Within r²SCAN + spin-orbit coupling, orthorhombic Mg₂Co₅CuB₂ (space group Pbam) is found to have a m_orb(Cu) for M ∥ b of 0.001 μ_B and a mL(Cu) with spins along the a direction of 0.003 μ_B. Within DFT (r2SCAN), Mg3SeO6 (space group R-3) is found to have a Pugh's ratio B/G of 1.65, a speed of sound (longitudinal) of 8.11 km/s, a transverse sound velocity of 4.70 km/s, an average acoustic velocity of 5.21 km/s, a Debye temperature of 716 K and a minimal lattice thermal conductivity (k_min) of 2.1 W/(m K). Th3PaSe4 (space group I4/mmm) was studied in r²SCAN+rVV10, where its optical absorption per unit volume of a small spherical particle in water between 400 and 700 nm equals 31 μm²/μm³ and its optical absorption per unit volume of a small spherical particle in water between 700 and 1350 nm equals 4.3 μm²/μm³. La2Pt4P3 (space group I-4m2) was studied in DFT (r2SCAN) (remark: metallic, and in good metals electrons carry most of the heat), where its Pugh's ratio B/G equals 2.84, its speed of sound (longitudinal) equals 4.43 km/s, its transverse sound velocity equals 2.17 km/s, its average acoustic velocity equals 2.43 km/s, its Debye temperature equals 272 K and its minimal lattice thermal conductivity (k_min) equals 0.69 W/(m K). zinc-blende MnSe (space group F-43m) was studied in r²SCAN shifted to the HSE06 gap, where its refractive index extrapolated to infinite wavelength equals 2.35, its electronic part of the relative permittivity (εel) equals 5.52, its index of refraction at 589 nm equals 2.49, its Abbe number (νd) equals 12, its threshold energy for direct absorption of 1 per micrometer equals 3.58 eV and its computed absorption edge offset above Eg equals 0.32 eV. In experiments on MnSe (cubic, Fm-3m), the refractive index is 2.697. In experiments on MnSe (α, Fm-3m), the electronic permittivity is 8 (between 0.1 and 1.0 eV, infrared reflectivity dispersion analysis). Bi2ScRhO6 (space group P21/c) was studied in DFT (r2SCAN), where its electron effective mass m* equals 0.88 m₀. Within r²SCAN+rVV10, monoclinic In₂Sn₂S₃ (space group C2/c) is found to have an elastic stiffness constant C44 of 25.4 GPa, an elastic stiffness constant C55 of 26.5 GPa, an elastic stiffness constant C66 of 24.4 GPa, an elastic stiffness constant C15 of -10.4 GPa, an elastic stiffness constant C25 of 2.6 GPa and an elastic stiffness constant C35 of -6.1 GPa. orthorhombic InGa₆Sn (space group Amm2) was studied in DFT (r2SCAN), where its width of the hyperbolic region equals 0.00 eV and its average interband contribution to Im(ε) in the 800–2500 nm range equals 82. tetragonal ZrFe₂SiP (space group I4mm) was studied in DFT (r2SCAN), where its maximum sphere-projected spin moment equals 0.72 μ_B. AuBe5 (space group F-43m) was studied in DFT (r2SCAN), where its density of states at the Fermi level with spin-orbit coupling equals 0.15 per eV per atom. Within r²SCAN shifted to the HSE06 gap + spin-orbit coupling, orthorhombic Rb₃TlTe₄ (space group Immm) is found to have a refractive index na at 589 nm of 1.93, a RI at 589 nm (along b) of 3.93 and a nc(589 nm) of 2.24. tetragonal SrAu₂Si₂ (space group P4/nmm) was studied in DFT (r2SCAN), where its mean Bader charge on strontium atoms equals 1.42 e, its mean Bader charge on gold atoms equals -1.09 e and its mean Bader charge on silicon atoms equals 0.38 e. Within r²SCAN+rVV10, NpBrCl2 (space group Cc) is found to have a magnetization of 0.35 T. Within r²SCAN shifted to the HSE06 gap, monoclinic SrCrThN₄ (space group P2₁/m) is found to have a threshold energy for direct absorption of 1 per micrometer of 2.94 eV, a computed absorption edge offset above Eg of 0.23 eV, a threshold energy for direct absorption of 10 per micrometer of 3.14 eV, a direct-transition absorption coefficient α(589 nm) of 0.00 per μm and a η_max of an ideal 0.5 μm thick solar cell (direct transitions only) of 4.8 %. tetragonal Pr₅Ga₃ (space group P4/ncc) was studied in DFT (r2SCAN), where its Bader volume averaged over Pr sites equals 27.0 Å3 and its Bader volume averaged over Ga sites equals 32.4 Å3. orthorhombic Nb₅Mo (space group Cmmm) was studied in DFT (r2SCAN), where its enthalpy of formation equals 0.0 eV atom⁻¹. Within DFT (r2SCAN), monoclinic Sr₂Rh₂Sb (space group C2/c) is found to have a dNN(Rh–Sb) of 2.66 Å and a dNN(Sr–Rh) of 3.15 Å. KLi3Ni4F12 (space group Im-3) was studied in r²SCAN+U, where its site-averaged Ni spin moment (incl. induced contributions) equals 2 μ_B. Within r²SCAN+U shifted to the HSE06 gap, orthorhombic Na₂GaCrF₈ (space group Cmmm) is found to have a refractive index extrapolated to infinite wavelength of 1.43, an electronic part of the relative permittivity (εel) of 2.05, an index of refraction at 589 nm of 1.44, a Δn(λ → ∞) of 0.049, an optical birefringence at 589 nm of 0.052 and an Abbe number (νd) of 78. Fe2Ge (space group I4/mmm) was studied in DFT (r2SCAN), where its enthalpy of formation equals 0.0 eV atom⁻¹. cubic Ra₂CrPaO₆ (space group Fm-3m) was studied in r²SCAN+U, where its highest zero-field quadrupole resonance frequency of the O nuclei equals 0.502 MHz. Within DFT (r2SCAN), orthorhombic MoRh₂Pt (space group Ama2) is found to have a Mo-site Vzz of -2.59 ×10²¹ V/m², an electric field gradient asymmetry η at the molybdenum nucleus of 0.74, a magnitude of e²qQ/h at the Mo site of 1.38 MHz and a highest zero-field quadrupole resonance frequency of the Mo nuclei of 0.381 MHz. orthorhombic TiRhPdCu (space group Pmmm) was studied in DFT (r2SCAN), where its average interband contribution to Im(ε) in the 800–2500 nm range equals 25. La2RhPd (space group P21/m) was studied in DFT (r2SCAN), where its Rh-site Vzz equals -6.34 ×10²¹ V/m², its electric field gradient asymmetry η at the rhodium nucleus equals 0.47, its Pd-site Vzz equals 6.52 ×10²¹ V/m², its electric field gradient asymmetry η at the palladium nucleus equals 0.18, its magnitude of e²qQ/h at the Pd site equals 104 MHz and its highest zero-field quadrupole resonance frequency of the Pd nuclei equals 31.0 MHz. orthorhombic CaCu₆Ga₆ (space group Immm) was studied in DFT (r2SCAN), where its modulus of rigidity (G) equals 62.4 GPa, its elastic modulus equals 157 GPa, its Poisson's coefficient ν equals 0.26, its calculated density equals 7.46 g/cm3, its bulk modulus of elasticity equals 110 GPa and its universal elastic anisotropy index equals 0.14. Within DFT (r2SCAN), BaCrRuP2 (space group I-4m2) is found to have a bulk resistivity times mean free path along the axis where the product is largest of 73.8 ×10⁻¹⁶ Ω m². Within DFT (r2SCAN), 119Sn Mössbauer spectroscopy of rhombohedral PdAu₂Sn₃ (space group R-3c) is found to have a Sn Mössbauer isomer shift with respect to CaSnO₃ or SnO₂ of 2.15 mm/s, a ΔEQ(Sn) of 0.45 mm/s, a Sn-site Vzz of -5.37 ×10²¹ V/m² and an electric field gradient asymmetry η at the tin nucleus of 0.08. tetragonal Zr₄PtAu (space group P4/mcc) was studied in DFT (r2SCAN), where its NN Au–Au separation equals 2.75 Å, its NN Pt–Pt separation equals 2.75 Å and its dNN(Zr–Pt) equals 2.85 Å. orthorhombic TiAsSe (space group Immm) was studied in DFT (r2SCAN), where its mean Bader charge on titanium atoms equals 1.56 e, its mean Bader charge on arsenic atoms equals -0.70 e and its mean Bader charge on selenium atoms equals -0.86 e. Within r²SCAN+rVV10, C5H7FO4 (space group P21/c) is found to have an enthalpy of formation of -0.6 eV atom⁻¹. V2CrSi (space group Ama2) was studied in DFT (r2SCAN), where its V/N equals 12 Å3/atom. Within DFT (r2SCAN), LuRu3O9 (space group P21/m) is found to have a band gap pressure coefficient of 3.0 meV/GPa, a computed band-gap deformation potential dE_g/d ln V of -0.49 eV, a computed rate of change of the minimum vertical gap with the natural logarithm of volume of -0.81 eV, a slope of ln(magnetic moment) vs. ln(volume) of 0.43 and a bulk modulus of elasticity of 163 GPa.